Calculated properties

We ran r2SCAN on ZrHfN2 (space group R-3m) and found that its electrical resistivity at 300 K is 19.0 uOhm cm. We ran PBEsol on Ta3Ir2NiZnAl2 (space group Amm2) (remark: doubtful) and found that its electrical resistivity at 300 K is 106.1 uOhm cm.